monoclinic Bi₈Ag₇As₉ in Pm
functional: r²SCAN+rVV10
density: 8.81 g/cm³
energy above competing phases: 36 meV/atom
cohesive energy: 2.92 eV/atom
states at Fermi level: 0.12 per eV per atom

cubic FeGe(2 0 1) slab
functional: DFT (r2SCAN)
work function: 4.5 eV

monoclinic Hf₂ThO₆ in C2/m
functional: hybrid DFT (HSE06)
calculated least direct gap: 6.74 eV

Al2Se3 in Cc
functional: hybrid DFT (HSE06)
calculated band gap: 3.1 eV
measured: band gap 3.1 eV (α, monoclinic)

CuPt-ordered InGaP2 in R3m
functional: hybrid DFT (HSE06)
calculated band gap: 1.5 eV
measured: band gap 1.8 eV (CuPt-ordered, 298 K, spontaneously ordered sample, approximate value)

cubic ordered Mg₀.₇₅Zn₀.₂₅O in Pm3̄m
functional: DFT (r2SCAN)
density: 4.46 g/cm³
energy above competing phases: 22 meV/atom
cohesive energy: 4.86 eV/atom

tetragonal Sc₂ON in I4₁/amd
functional: DFT-PBEsol
volume: 11 Å³/atom

Co2NiPt3 in Cmmm, (131) surface
functional: RPBE
adsorption energy of C by RPBE: 2.50 eV